First-principles data

At the r2SCAN+U level, tetragonal FePO₄ [I4̄, #82] shows a formation energy of -2.17 eV per atom. As measured, FePO4 (heterosite, Pnma) has a formation enthalpy of -299.6 kcal/mol.
According to r2SCAN+rVV10, In3GaBi2 [Pmc21] has a formation energy of 0.07 eV per atom.
According to r2SCAN+rVV10, monoclinic C₁₁H₁₀N₂O [Cc, #9] has a formation energy of -0.02 eV per atom.
According to r²SCAN, tetragonal BaCu₂Zn₉ [I4₁/amd, #141] has a formation energy of -0.19 eV per atom.
According to r²SCAN, monoclinic Zr₂V₄Al₃N₃ [C2/c, #15] has a formation energy of -1.08 eV per atom.
According to r²SCAN, orthorhombic Pt₂CdSi [Pmmn, #59] has a formation energy of -0.63 eV per atom.
At the r²SCAN level, orthorhombic Rh₆ZnGa₅ [Cmmm, #65] shows a formation energy of -0.73 eV per atom.
At the r²SCAN level, triclinic VNi₄Pd₂ [P1, #1] shows a formation energy of -0.07 eV per atom.
At the r²SCAN level, cubic CrIrGa₂ [Fm3̄m, #225] shows a formation energy of -0.34 eV per atom.
At the r²SCAN level, La6Mg23N [Fm-3m] shows a formation energy of -0.22 eV per atom.
At the r2SCAN+U level, orthorhombic MgMnVO₄ [C222₁, #20] shows a formation energy of -2.55 eV per atom.
At the r²SCAN level, tetragonal Sr₄PbO₅ [I4, #79] shows a formation energy of -2.62 eV per atom.
At the r²SCAN level, orthorhombic Ni₆Pt₅Cu [Immm, #71] shows a formation energy of -0.10 eV per atom.
At the r²SCAN level, monoclinic Rb₂ZnNp₃O₁₂ [C2/m, #12] shows a formation energy of -2.56 eV per atom.
At the r²SCAN level, orthorhombic NiSbAs [Pmn2₁, #31] shows a formation energy of -0.22 eV per atom.
At the r²SCAN level, tetragonal Zr₄CuAl₂ [I4mm, #107] shows a formation energy of -0.31 eV per atom.